{"compound": "CaPb2O3", "space_group": "Pnma", "method": "DFT (r2SCAN)", "energy of formation [eV/atom]": -1.84}